Simulation summary

- La8IrSn2 [C2/m, no. 12]: DFT-r2SCAN atomic volume 32.1 Å³/atom